{"formula": "Bi2GaLa", "sg": "P6/mmm, no. 191", "xc": "r2SCAN", "shear elastic modulus [GPa]": 33, "Young's modulus [GPa]": 82}
{"formula": "Er2K2B2SeO10", "sg": "P2_1/c, no. 14", "xc": "r2SCAN", "shear elastic modulus [GPa]": 57, "Young's modulus [GPa]": 149}